DFT results

compound	symmetry	functional	remark	result
NbPd4	I4/m	r2SCAN	without LO-TO splitting	highest zone-center phonon 198 cm-1
Cu2GeTe3	Imm2	r2SCAN+SOC	-	volume 26.9 Å³/atom